Simulation summary

BaGeO3 (P63/mmc) | r2SCAN | mean atomic volume 14.1 A^3/atom